1. P-6m2 WN(10-10) on Fm-3m BaSe(100): r2SCAN+rVV10 minimum interfacial distance 2.84 Å, interface dipole potential step ΔV 1.38 eV
2. Mo$_2$Ni$_3$P [Fd-3m]: r²SCAN (remark: the magnetic order is undecided) largest local moment 0.13 Bohr magnetons, saturation magnetization 0.09 T, magnitude of the spin polarisation P at the Fermi energy 25 %, FM stabilisation energy against the most favourable competing order 1 meV per magnetic atom
3. Ge$_9$Rb$_4$ [I4mm]: r²SCAN cell volume per atom 33.6 Å³ per atom
4. MgO$_8$Si$_2$V$_3$ [R-3m]: r²SCAN magnetic moment per atom 0.00 μB/atom